First-principles data

At the r²SCAN-L level, Hf2Cu2GeSiSb2 (space group #115) shows a calculated band gap Eg of 0.00 eV.
At the r²SCAN level, RuTi2O6 (space group P312) (-0.75% biaxial strain in the (0001) plane) shows a calculated band gap Eg of 0.00 eV.